Calculated properties

Formula, Space group, Case, Functional, Remark, Electron band mass [m_0]
cadmium zirconate, "R32, #155", -, DFT (PBEsol), -, 0.36
P-gold(I) bromide, -, "2D form, 2-layer slab", r²SCAN+D3(BJ), doubtful, 0.82
Si3Ge3N8, R-3m, -, DFT (PBE), -, 0.36
InGaAlAs₃, "P3m1, #156", -, DFT (PBEsol), -, 0.04
RbKSeBr₃Cl₃, "R3m, #160", -, PBE+D3(BJ), doubtful, 0.46
WMo₂S₃Se₃, "Cm, #8", "2D form, 1L", PBE+D3(BJ), doubtful, 0.57
Ga₃Al₂As₄Sb, "Imm2, #44", -, r2SCAN meta-GGA, -, 0.07
Mg₄Zn₃HgSe₂Te₆, "Cm, #8", -, DFT (PBE), -, 0.11
Ca6As3Br2Cl, P31m, -, DFT-LDA, -, 0.28
3R-molybdenum diselenide, "R3m, #160", "2D form, 1L", DFT-LDA, doubtful, 0.57
RbNa₃Mg₄F₁₂, "Im-3m, #229", -, DFT (PBE), -, 0.54
GeSb₂Se₄, "R3m, #160", -, DFT-LDA, doubtful: the gap is so narrow that the bands may be inverted, 0.14